DFT results

monoclinic bismuth vanadium oxide Bi2VO4 in C2/m | r²SCAN+U+rVV10 | ΔH_f: -1.7 eV/atom
GeNCl in Pca21, no spin | r²SCAN+rVV10 | ΔH_f: -0.6 eV/atom
monoclinic Li4FeNbSi2O9(O2) in Pm | DFT (r2SCAN) | ΔH_f: -2.4 eV/atom
triclinic nickel selenide NiSe4 in P1 | r²SCAN+rVV10 | ΔH_f: -0.2 eV/atom
hexagonal thallium iron oxide TlFeO2 in P-62c | DFT (r2SCAN) | ΔH_f: -1.3 eV/atom
tetragonal iron sulfide Fe4S3 in I4/mmm | r²SCAN+rVV10 | ΔH_f: -0.3 eV/atom
orthorhombic chromium germanide Cr5Ge in Immm | DFT (r2SCAN) | ΔH_f: 0.0 eV/atom
SrGaS3 in C2 | r²SCAN+rVV10 | ΔH_f: -1.4 eV/atom
hexagonal bismuth magnesium iron oxide BiMg2Fe3O9 in P6_322 | r²SCAN+U | ΔH_f: -1.9 eV/atom
orthorhombic Ca2WAl intermetallic in Pmma | DFT (r2SCAN) | ΔH_f: -0.1 eV/atom
monoclinic zirconium oxide Zr5O3 in C2 | DFT (r2SCAN) | ΔH_f: -2.2 eV/atom
trigonal iron niobium nitride Fe2NbN2 in P-3 | r²SCAN+rVV10 | ΔH_f: -0.4 eV/atom
trigonal In2TeSe5 in P3m1 | r²SCAN+rVV10 | ΔH_f: -0.4 eV/atom
InGaSe in I4/mmm | r²SCAN+rVV10 | ΔH_f: -0.3 eV/atom
monoclinic yttrium scandium germanide YSc2Ge in P2_1/m | DFT (r2SCAN) | ΔH_f: -0.5 eV/atom
tetragonal ScCr2Zn intermetallic in P4/nmm | DFT (r2SCAN) | ΔH_f: -0.1 eV/atom
orthorhombic AlGe5Bi2 in Pmm2 | r²SCAN+rVV10 | ΔH_f: 0.1 eV/atom
monoclinic TiTl2 intermetallic in C2/m, without spin polarization | optB86b-vdW | ΔH_f: 0.4 eV/atom
tetragonal indium germanide In5Ge3 in I4/mmm | DFT (r2SCAN) | ΔH_f: 0.1 eV/atom
hexagonal Lu2Co15Ru2 intermetallic in P6_3/mmc | DFT (r2SCAN) | ΔH_f: -0.1 eV/atom
rhombohedral FeTi(BO3)2 in R-3 | r²SCAN+U | ΔH_f: -2.6 eV/atom
tetragonal cobalt palladium zirconium oxide CoPdZrO6 in P4_2nm | r²SCAN+U | ΔH_f: -1.6 eV/atom
Cu2V2O7 in P-1 | r²SCAN+U | ΔH_f: -1.8 eV/atom
monoclinic barium gallium tungsten nitride Ba3GaWN5 in C2/m, without spin polarization | DFT (r2SCAN) | ΔH_f: -1.0 eV/atom